{"formula": "hexagonal MoSe2(0001) with a PbFCl-type LaSF(001) overlayer", "xc": "r2SCAN+rVV10 with HSE06 band edges", "valence band offset ΔE_v (positive if lower in the substrate) [eV]": -1.59, "conduction band offset ΔE_c (positive if lower in the substrate) [eV]": -0.639}